{"formula": "La2GdSbO7", "sg": "Imma", "xc": "r2SCAN shifted to the HSE06 gap", "long-wavelength refractive index": 1.96, "ion-clamped dielectric constant": 3.86, "refractive index at 589 nm": 2.00, "birefringence Δn at long wavelengths": 0.017, "optical birefringence at 589 nm": 0.018, "Abbe number": 41}
{"formula": "K2TbDyTe4", "sg": "P2/m", "xc": "r2SCAN+rVV10 shifted to the HSE06 gap", "long-wavelength refractive index": 2.51, "ion-clamped dielectric constant": 6.28, "refractive index at 589 nm": 2.81, "birefringence Δn at long wavelengths": 0.176, "optical birefringence at 589 nm": 0.323, "threshold energy for direct absorption of 1 per micrometer [eV]": 2.84}
{"formula": "Cs2TlLuF6", "sg": "Fm-3m", "xc": "r2SCAN shifted to the HSE06 gap", "long-wavelength refractive index": 1.59, "ion-clamped dielectric constant": 2.52, "refractive index at 589 nm": 1.61, "Abbe number": 47, "threshold energy for direct absorption of 1 per micrometer [eV]": 6.30, "theoretical blueshift of the absorption onset from the bandgap [eV]": 0.28}
{"formula": "C8H24Cl2N4", "sg": "P2_1/c", "xc": "r2SCAN+rVV10 shifted to the HSE06 gap", "long-wavelength refractive index": 1.59, "ion-clamped dielectric constant": 2.53, "refractive index at 589 nm": 1.61, "birefringence Δn at long wavelengths": 0.016, "optical birefringence at 589 nm": 0.017, "Abbe number": 61}
{"formula": "GdTbAg2Te4", "sg": "Cmm2", "xc": "r2SCAN+rVV10 shifted to the HSE06 gap", "long-wavelength refractive index": 3.08, "ion-clamped dielectric constant": 9.47, "refractive index at 589 nm": 3.82, "birefringence Δn at long wavelengths": 0.094, "optical birefringence at 589 nm": 0.098, "threshold energy for direct absorption of 1 per micrometer [eV]": 1.92}
{"formula": "Sn2Cl3F", "sg": "C2/m", "xc": "r2SCAN+rVV10 shifted to the HSE06 gap", "long-wavelength refractive index": 2.07, "ion-clamped dielectric constant": 4.27, "refractive index at 589 nm": 2.15, "birefringence Δn at long wavelengths": 0.056, "optical birefringence at 589 nm": 0.059, "Abbe number": 17}
{"formula": "CoMnAlO4", "sg": "P4_122", "xc": "r2SCAN+U shifted to the HSE06 gap", "long-wavelength refractive index": 2.11, "ion-clamped dielectric constant": 4.44, "refractive index at 589 nm": 2.20, "birefringence Δn at long wavelengths": 0.005, "optical birefringence at 589 nm": 0.011, "Abbe number": 13}
{"formula": "Tl2BiFeO6", "sg": "C2/c", "xc": "r2SCAN+U shifted to the HSE06 gap", "long-wavelength refractive index": 2.45, "ion-clamped dielectric constant": 6.00, "refractive index at 589 nm": 2.80, "birefringence Δn at long wavelengths": 0.139, "optical birefringence at 589 nm": 0.252, "threshold energy for direct absorption of 1 per micrometer [eV]": 2.39}
{"formula": "magnesium metaniobate", "sg": "P4_2/mnm", "xc": "r2SCAN shifted to the HSE06 gap", "long-wavelength refractive index": 2.25, "ion-clamped dielectric constant": 5.05, "refractive index at 589 nm": 2.33, "birefringence Δn at long wavelengths": 0.095, "optical birefringence at 589 nm": 0.097, "Abbe number": 20}
{"formula": "CsAgP2O6", "sg": "P2_1/c", "xc": "r2SCAN shifted to the HSE06 gap", "long-wavelength refractive index": 1.61, "ion-clamped dielectric constant": 2.60, "refractive index at 589 nm": 1.63, "birefringence Δn at long wavelengths": 0.018, "optical birefringence at 589 nm": 0.019, "Abbe number": 68}
{"formula": "AmGe(PO4)2", "sg": "C2/m", "xc": "r2SCAN shifted to the HSE06 gap", "long-wavelength refractive index": 1.80, "ion-clamped dielectric constant": 3.25, "refractive index at 589 nm": 1.96, "birefringence Δn at long wavelengths": 0.087, "optical birefringence at 589 nm": 0.195, "threshold energy for direct absorption of 1 per micrometer [eV]": 2.09}
{"formula": "Tl3LaY2Se6", "sg": "C2/m", "xc": "r2SCAN+rVV10 shifted to the HSE06 gap", "long-wavelength refractive index": 2.70, "ion-clamped dielectric constant": 7.31, "refractive index at 589 nm": 2.96, "birefringence Δn at long wavelengths": 0.073, "optical birefringence at 589 nm": 0.100, "threshold energy for direct absorption of 1 per micrometer [eV]": 2.83}
{"formula": "beta-MoO3", "sg": "P21/c", "experimental value": "MoO3 (Pnma): refractive index 2.3, electronic permittivity 5.7", "xc": "r2SCAN shifted to the HSE06 gap", "long-wavelength refractive index": 2.34, "ion-clamped dielectric constant": 5.48, "refractive index at 589 nm": 2.46, "birefringence Δn at long wavelengths": 0.223, "optical birefringence at 589 nm": 0.282, "Abbe number": 14}
{"formula": "CsK2Br3", "sg": "P-3m1", "xc": "r2SCAN+rVV10 shifted to the HSE06 gap", "long-wavelength refractive index": 1.62, "ion-clamped dielectric constant": 2.63, "refractive index at 589 nm": 1.65, "birefringence Δn at long wavelengths": 0.004, "optical birefringence at 589 nm": 0.005, "Abbe number": 38}
{"formula": "Ca5CrN5", "sg": "C2/m", "xc": "r2SCAN shifted to the HSE06 gap", "long-wavelength refractive index": 3.08, "ion-clamped dielectric constant": 9.50, "refractive index at 589 nm": 2.61, "birefringence Δn at long wavelengths": 0.810, "optical birefringence at 589 nm": 0.777, "threshold energy for direct absorption of 1 per micrometer [eV]": 0.77}
{"formula": "Ba2CdF6", "sg": "Immm", "xc": "r2SCAN shifted to the HSE06 gap", "long-wavelength refractive index": 1.54, "ion-clamped dielectric constant": 2.36, "refractive index at 589 nm": 1.55, "birefringence Δn at long wavelengths": 0.003, "optical birefringence at 589 nm": 0.003, "Abbe number": 80}